First-principles data

Task: estimate the HSE06 result for a neutral P vacancy (site 2 of 2) in β-KP2SbSe6 (40-atom cell).
Answer: average outward relaxation of the first-neighbor shell around the defect -0.373 Å and maximum host-atom displacement Δr_max 1.589 Å

Task: estimate the r2SCAN result for a neutral Ga vacancy (site 3 of 3) in Ga4Au3La2Mg (space group P-4m2, No. 115) (30-atom cell).
Answer: average outward relaxation of the first-neighbor shell around the defect -0.158 Å and maximum host-atom displacement Δr_max 0.499 Å

Task: estimate the PBEsol result for a neutral Cd-on-Te antisite defect (site 1 of 3) in CdMgSTe (space group P3m1, No. 156) (36-atom cell).
Answer: average outward relaxation of the first-neighbor shell around the defect 0.002 Å and maximum host-atom displacement Δr_max 0.867 Å

Task: estimate the r2SCAN result for a neutral Ru vacancy (next to 1 Ni, 5 Ru and 7 Ta) in NiRu6Ta5 (space group Immm, No. 71) (24-atom cell).
Answer: average outward relaxation of the first-neighbor shell around the defect -0.028 Å and maximum host-atom displacement Δr_max 0.148 Å

Task: estimate the HSE06 result for a neutral Cl vacancy (site 1 of 3) in AgCs2Cl3 (space group Pnma, No. 62) (48-atom cell).
Answer: average outward relaxation of the first-neighbor shell around the defect -0.547 Å and maximum host-atom displacement Δr_max 0.548 Å

Task: estimate the r2SCAN result for a neutral Y-on-Al antisite in YSc2AlC (space group P4/mmm) (30-atom cell).
Answer: average outward relaxation of the first-neighbor shell around the defect 0.076 Å and maximum host-atom displacement Δr_max 0.134 Å

Task: estimate the r2SCAN result for a neutral O vacancy (site 1 of 2) in TiSiO4 (space group P63mc, No. 186) (36-atom cell).
Answer: average outward relaxation of the first-neighbor shell around the defect -0.271 Å and maximum host-atom displacement Δr_max 0.344 Å

Task: estimate the r2SCAN result for a neutral Pt vacancy in Cu6Pt (space group R-3, No. 148) (28-atom cell).
Answer: average outward relaxation of the first-neighbor shell around the defect -0.055 Å and maximum host-atom displacement Δr_max 0.066 Å

Q: What does PBEsol give for a neutral Mg vacancy in Rh3MnMg2 (space group P4/mmm, No. 123) (24-atom cell)?
A: The average outward relaxation of the first-neighbor shell around the defect is -0.074 Å and the maximum host-atom displacement Δr_max is 0.173 Å.

Q: What does HSE06+D3 give for a neutral Cl vacancy (site 1 of 3) in Be2Cl3I (space group Cm, No. 8) (36-atom cell)?
A: The average outward relaxation of the first-neighbor shell around the defect is 0.066 Å and the maximum host-atom displacement Δr_max is 0.322 Å.

Q: What does r2SCAN give for a neutral Ag-on-Se antisite defect (next to 1 Ag, 2 Na and 3 Y) in AgY2NaSe4 (space group P2/m, No. 10) (32-atom cell)?
A: The average outward relaxation of the first-neighbor shell around the defect is 0.091 Å and the maximum host-atom displacement Δr_max is 0.153 Å.

Task: estimate the r2SCAN result for a neutral Pd vacancy (next to 4 Cu, 4 Pd and 4 Sn) in Sn2Cu3Pd4 (space group C2/m, No. 12) (36-atom cell).
Answer: average outward relaxation of the first-neighbor shell around the defect -0.038 Å and maximum host-atom displacement Δr_max 0.114 Å

Task: estimate the r2SCAN result for a neutral La vacancy in LaYCu2O2Te2 (space group P4mm) (32-atom cell).
Answer: average outward relaxation of the first-neighbor shell around the defect 0.185 Å and maximum host-atom displacement Δr_max 0.186 Å

Task: estimate the r2SCAN result for a neutral Rb-on-Ca antisite defect in CaRbCl3 (space group R3c, No. 161) (40-atom cell).
Answer: average outward relaxation of the first-neighbor shell around the defect 0.313 Å and maximum host-atom displacement Δr_max 0.607 Å

Task: estimate the r2SCAN result for a neutral Ta-on-Zr antisite defect (site 2 of 4) in AlTa2Zr2C3 (space group P3m1, No. 156) (48-atom cell).
Answer: average outward relaxation of the first-neighbor shell around the defect -0.051 Å and maximum host-atom displacement Δr_max 0.134 Å

Q: What does r2SCAN give for a neutral N-on-P antisite defect in Ga3NP2 (space group I-4m2, No. 119) (30-atom cell)?
A: The average outward relaxation of the first-neighbor shell around the defect is -0.278 Å and the maximum host-atom displacement Δr_max is 0.322 Å.

Q: What does r2SCAN give for a neutral Ni vacancy (next to 4 Ga, 6 Ni and 2 Pt) in Ga2Ni5Pt (space group I4/mmm, No. 139) (32-atom cell)?
A: The average outward relaxation of the first-neighbor shell around the defect is -0.017 Å and the maximum host-atom displacement Δr_max is 0.058 Å.

Q: What does r2SCAN give for a neutral Al vacancy (site 4 of 4) in Al9Hf2Sc (space group P4/mmm, No. 123) (24-atom cell)?
A: The average outward relaxation of the first-neighbor shell around the defect is -0.014 Å and the maximum host-atom displacement Δr_max is 0.104 Å.

Q: What does r2SCAN give for a neutral Pt vacancy (site 3 of 4) in In2Pt9Mo (space group P4/mmm, No. 123) (24-atom cell)?
A: The average outward relaxation of the first-neighbor shell around the defect is -0.012 Å and the maximum host-atom displacement Δr_max is 0.048 Å.

Q: What does HSE06 give for a neutral O vacancy (site 1 of 2) in SnMgO2 (space group Fmm2, No. 42) (36-atom cell)?
A: The average outward relaxation of the first-neighbor shell around the defect is -0.017 Å and the maximum host-atom displacement Δr_max is 0.154 Å.

Task: estimate the r2SCAN result for a neutral Ga vacancy in TlSe-type GaInSe2 (32-atom cell).
Answer: average outward relaxation of the first-neighbor shell around the defect 0.123 Å and maximum host-atom displacement Δr_max 0.195 Å

Task: estimate the r2SCAN result for a neutral Si vacancy in ZrRu2Si2 (space group I4/mmm) (25-atom cell).
Answer: average outward relaxation of the first-neighbor shell around the defect -0.468 Å and maximum host-atom displacement Δr_max 1.134 Å

Q: What does r2SCAN give for a neutral N vacancy (site 1 of 8) in Y3Sc5N8 (space group Pm) (32-atom cell)?
A: The average outward relaxation of the first-neighbor shell around the defect is 0.084 Å and the maximum host-atom displacement Δr_max is 0.094 Å.

Task: estimate the r2SCAN result for a neutral Al-on-La antisite defect (7-fold site) in AlLa2Si (space group Pmc21, No. 26) (32-atom cell).
Answer: average outward relaxation of the first-neighbor shell around the defect 0.061 Å and maximum host-atom displacement Δr_max 0.274 Å